First-principles data

[r2SCAN on r2SCAN+rVV10 geometries] Y in place of Hf at the 180° domain wall on (010) in polar orthorhombic (Pca21) Hf0.5Zr0.5O2, with the tetragonal pattern kept and the polar layers in register, cations ordered in planes that alternate along c, at -1% biaxial strain across the polar axis, charge -1, defect at (0, 0, 0) of the non-polar parent's cell, one defect per 53 Å² of wall (remark: not checked against measurements; uncorrected for its images' field, which can attract the wall): abs(ΔE) between the two domains = 0.000 eV